DFT results

1. Ba2In2O5 (barium indate) (C2/m): DFT-r2SCAN E_form -2.25 eV/atom
2. Li4NiTaO6 (C2): r²SCAN+U E_form -2.33 eV/atom
3. CsBC4N4 (I41/a): DFT-r2SCAN E_form -0.04 eV/atom
4. Li3Ca2OsO6 (C2/m): DFT-r2SCAN E_form -2.25 eV/atom
5. half-Heusler LiMgP (F-43m): DFT-r2SCAN E_form -0.90 eV/atom
6. BaAg5Sn7 (Imm2): DFT-r2SCAN E_form -0.04 eV/atom
7. BaSrAs (P21/m): r²SCAN+rVV10 E_form -1.06 eV/atom
8. Sr2SnSbSe5 (Cmc21): r²SCAN+rVV10 E_form -1.21 eV/atom
9. C5H11Cl2O3V (P-1): r²SCAN+rVV10 E_form -0.63 eV/atom
10. Tl2UOF5 (I4mm): r²SCAN+rVV10 E_form -2.88 eV/atom
11. C9H14Cl4 (P-1): r²SCAN+rVV10 E_form -0.21 eV/atom
12. AcCuIrO5 (P-1): r²SCAN+U E_form -1.84 eV/atom